DFT results

We ran vdW-DF-cx on HfNb$_2$S$_9$ (hafnium niobium sulfide) [P2$_1$/m, no. 11] and found that its ρ$_{calc}$ is 4.97 g cm⁻³, its energy above the convex hull of competing phases is 31 meV per atom and its N(E$_F$) is 0.22 per eV per atom. When BeSeO$_4$ [P3$_1$21, no. 152] is calculated with r²SCAN+rVV10, the ρ$_{calc}$ is 3.71 g cm⁻³, the energy above the convex hull of competing phases is -57 meV per atom and the cohesive energy is 4.46 eV/atom. We ran DFT-r2SCAN on CeZr$_7$O$_{16}$ (cerium zirconium oxide) [P-4m2, no. 115] and found that its ρ$_{calc}$ is 4.85 g cm⁻³, its energy above the convex hull of competing phases is 78 meV per atom and its cohesive energy is 7.38 eV/atom. We ran DFT-r2SCAN on the Mg-Zn-Ga compound Mg$_6$Zn$_3$Ga [P6$_3$mc, no. 186] and found that its ρ$_{calc}$ is 3.57 g cm⁻³, its energy above the convex hull of competing phases is 27 meV per atom, its cohesive energy is 1.85 eV/atom and its N(E$_F$) is 0.28 per eV per atom. When LiNiO$_2$ (lithium nickel oxide) [C2/m, no. 12] is calculated with r²SCAN+U, the ρ$_{calc}$ is 4.85 g cm⁻³ and the energy above the convex hull of competing phases is 7 meV per atom. As measured, LiNiO2 (R-3m) has a density of 4.78 g/cm³. We ran DFT-r2SCAN on Ga3AlO6 [P-1] and found that its ρ$_{calc}$ is 5.41 g cm⁻³, its energy above the convex hull of competing phases is 6 meV per atom and its cohesive energy is 5.27 eV/atom. When the Y-Zn-Al compound YZnAl [P6$_3$/mmc, no. 194] is calculated with DFT-r2SCAN, the ρ$_{calc}$ is 4.87 g cm⁻³, the energy above the convex hull of competing phases is 3 meV per atom, the cohesive energy is 3.58 eV/atom and the N(E$_F$) is 0.62 per eV per atom. We ran r²SCAN+rVV10 on Zr3Te2Cl6 [P-3m1] (no spin) and found that its ρ$_{calc}$ is 4.02 g cm⁻³, its cohesive energy is 4.61 eV/atom and its N(E$_F$) is 0.426 per eV per atom. When TlB$_4$N$_4$ [P2/m, no. 10] is calculated with r²SCAN+rVV10, the ρ$_{calc}$ is 4.52 g cm⁻³, the energy above the convex hull of competing phases is 69 meV per atom, the cohesive energy is 6.38 eV/atom and the N(E$_F$) is 0.11 per eV per atom. When RaLa$_2$ZnTe$_5$ (radium lanthanum zinc telluride) [I4/mcm, no. 140] is calculated with DFT-r2SCAN, the ρ$_{calc}$ is 6.52 g cm⁻³, the energy above the convex hull of competing phases is 29 meV per atom and the cohesive energy is 4.05 eV/atom. When Mn$_2$NTe [P4/nmm, no. 129] is calculated with DFT-r2SCAN, the ρ$_{calc}$ is 5.57 g cm⁻³, the energy above the convex hull of competing phases is 88 meV per atom, the cohesive energy is 3.89 eV/atom and the N(E$_F$) is 0.32 per eV per atom. We ran DFT-r2SCAN on the Ta-Pt compound TaPt$_2$ [Cmcm, no. 63] and found that its ρ$_{calc}$ is 19.64 g cm⁻³, its energy above the convex hull of competing phases is -65 meV per atom, its cohesive energy is 7.22 eV/atom and its N(E$_F$) is 0.35 per eV per atom. We ran r²SCAN+rVV10 on PbPo [Fm-3m] and found that its ρ$_{calc}$ is 9.54 g cm⁻³, its energy above the convex hull of competing phases is -143 meV per atom and its cohesive energy is 3.11 eV/atom. Experiment gives PbPo (Fm-3m) a density of 9.6 g/cm³ (halite). We ran DFT-r2SCAN on FeAsSe [P21/c] and found that its ρ$_{calc}$ is 7.40 g cm⁻³, its energy above the convex hull of competing phases is 82 meV per atom and its cohesive energy is 3.56 eV/atom. In the lab, it shows a density of 7.24 g/cm³ (arsenopyrite type, 298 K, X-ray density). When Y$_4$SbTe$_3$ [Pm-3m, no. 221] is calculated with r²SCAN+rVV10, the ρ$_{calc}$ is 6.14 g cm⁻³, the energy above the convex hull of competing phases is 14 meV per atom, the cohesive energy is 4.98 eV/atom and the N(E$_F$) is 0.48 per eV per atom. When olivine Mg$_2$SiO$_4$ is calculated with r²SCAN+rVV10, the ρ$_{calc}$ is 3.27 g cm⁻³, the energy above the convex hull of competing phases is -23 meV per atom and the cohesive energy is 5.95 eV/atom. As measured, it has a density of 3.214 g/cm³ (forsterite, 298 K, theoretical, from X-ray diffraction).